Calculations on the W₂MoSe₆ (0001) surface in #156 (Se termination above W, Se and Se, from the bulk band edges) with r2SCAN+rVV10 yield an electron affinity of 4.0 eV.
With HSE06, we obtain for substitutional lithium on the calcium site (Li_Ca) in Ca₃Cu₂Zn₂As₄ in #164 (2c site (0, 0, 0.27)) a transition level above valence band (0/-1) of 0.00 eV and a transition level below conduction band (0/-1) of 0.67 eV.